formula & theory & memory window [V] & log10 of the retention time in s & log10 of the erase time in s \\
\hline
fourfold N beside Nb in HfO2, 5 nm on 3 nm of SiO2 & HSE06 defect levels and relaxation energies in a Poisson and trap-rate device model & 3.17 & 3.73 & -3.83 \\